Simulation summary

Calculations on Mg3HgTe4 (P-43m) with r2SCAN meta-GGA yield a lowest optical phonon at the zone centre (negative if imaginary) of 33.20 cm⁻¹ and a mean lattice thermal conductivity at 300 K with a single isotope of each element of 2.696 W/(m K).
Calculations on MgTlO6I (P312) (at 4 GPa) with DFT (PBEsol) yield a lowest optical phonon at the zone centre (negative if imaginary) of 86.21 cm⁻¹.
With GAM, we obtain for ScRuNiGa (F-43m) a lowest optical phonon at the zone centre (negative if imaginary) of 198.5 cm⁻¹.
Calculations on K2CdO2 (I4/mmm) with PBEsol+D3 yield a lowest optical phonon at the zone centre (negative if imaginary) of 72.09 cm⁻¹.
Calculations on Cs3KTe2 (P-4m2) with DFT (PBEsol) yield a lowest optical phonon at the zone centre (negative if imaginary) of 36.69 cm⁻¹, a mean electronic relative permittivity of 3.646 and a long-wavelength refractive index (mean over directions) of 1.909.
Calculations on MoPt2 (Immm) (-1.5% uniaxial strain along [100]) with PET-OMat-S (machine-learned potential) yield a lowest optical phonon at the zone centre (negative if imaginary) of 98.88 cm⁻¹.
Calculations on KAgC2 (P4/mmm) (-0.75% biaxial strain in the (110) plane) with DFT (PBEsol) yield a lowest optical phonon at the zone centre (negative if imaginary) of 63.08 cm⁻¹.
With HSE12s, we obtain for TaNiSi (F-43m) (at 5 GPa) a lowest optical phonon at the zone centre (negative if imaginary) of 251.3 cm⁻¹.